Calculations on a free-standing (001) slab of tetragonal (P42/nmc) Hf0.5Zr0.5O2 with 5 cation layers (Miller indices referred to a 3.6 × 3.6 × 5.2 Å cell, alternating Hf and Zr planes, clean surface) with r2SCAN+rVV10 (remark: not checked against measurements) yield an average net cation charge from Bader analysis in cation layer 1 from the surface, mean of both surfaces of 2.59 e, an average net cation charge from Bader analysis in cation layer 2 from the surface, mean of both surfaces of 2.66 e and an average net cation charge from Bader analysis in cation layer 3 from the surface, mean of both surfaces of 2.67 e.